Computed values

* RbNaPdH2 in P4/nmm: HSE06 ΔH_f -0.3 eV/atom
* P in Pm-3m: r²SCAN+rVV10 ΔH_f 0.1 eV/atom; vs experiment: P (phase not stated): formation enthalpy -4.2 kcal/mol (relative to solid P4)
* BMnW in P4/m: r2SCAN ΔH_f -0.2 eV/atom
* BaNb2O6 in Amm2: r2SCAN ΔH_f -3.1 eV/atom